DFT results

[MACE-MPA-0 (machine-learned potential)] HfTi3N2 (space group Imma): energy of formation = -1.30 eV per atom
[mBEEF] Sn4CGe3 (space group Amm2) (remark: doubtful: it includes the strain energy of another functional's geometry): energy of formation = 0.54 eV per atom
[BEEF-vdW] ScInSb2S6 (space group #160): energy of formation = -0.76 eV per atom
[PET-OMat-S+D3(BJ) (machine-learned potential)] GaAlP2 (space group #12): energy of formation = -0.29 eV per atom
[PET-OMAD-S (machine-learned potential)] Ti2W (space group #164): energy of formation = 0.00 eV per atom
[rev-vdW-DF2] CaMg5Ge2O2 (space group #44) (remark: doubtful: it includes the strain energy of another functional's geometry): energy of formation = -1.26 eV per atom
[MS1] Zn2Al2O5 (space group #46): energy of formation = -2.29 eV per atom
[GGA-PBEsol] Pd5Al (space group C2/m): energy of formation = -0.45 eV per atom